Computed values

Task: estimate the PET-OMAD-S (machine-learned potential) result for Mg2N in R-3m (remark: doubtful: it includes the strain energy of another functional's geometry).
Answer: heat of formation -0.6 eV atom⁻¹

Task: estimate the GGA-PBEsol result for AgAu2Ba4CuO8 in I4/mmm (under 7.5 GPa) (remark: doubtful: the average over energy may be far from the value at the Fermi level itself, and can even change the other way).
Answer: DOS within ~0.4 eV of E_F 0.576 states/eV per atom